First-principles data

We ran PET-OMAD-S+D3(BJ) (machine-learned potential) on AgSbSe [Pnma] and found that its E_f is 0.1 eV/atom.
We ran r2SCAN on an In2PSb(110) slab [Amm2] (3.6 Å thick) and found that its surface energy γ is 0.3 J m-2.
We ran PET-OMat-S (machine-learned potential) on Fe5VS8 [Pm] (remark: doubtful: the cell and its end members may not have kept one structure) and found that its ΔE_mix vs. P63/m V3S4 and P63/m Fe3S4 is -5.740 meV/atom.
When a neutral In vacancy (site 3 of 3) in In3Sc5N8 [Pmmm] (32 atoms per supercell) is calculated with r2SCAN+D3(BJ) (remark: doubtful: the moment doesn't fit the electron count, so bands are partly filled on this k-mesh), the total spin magnetic moment of the cell is 2.844 Bohr magnetons and the largest local magnetic moment (spin contribution) is 0.385 Bohr magnetons.
When La substituting for Sr in SrPdSb [I41md] (1 in 10) is calculated with r2SCAN, the N(E) within ~0.4 eV of EF is 0.413 states/eV per atom.
We ran PBEsol on Ni3PtSc4 [R-3m] and found that its bulk modulus B is 127 GPa.
We ran r2SCAN on a Pd3Fe(11-20) slab [R-3m] (5.4 Å thick) and found that its workfunction is 4.7 eV.
We ran PBEsol on a neutral As vacancy (site 1 of 5) in Ga2InB2As5 [Cm] (30 atoms per supercell) (remark: doubtful: it relaxed to a cell whose proportions differ from the given one's by over 8%) and found that its calculated ε(lowest unoccupied) − ε(highest occupied) is 0.000 eV.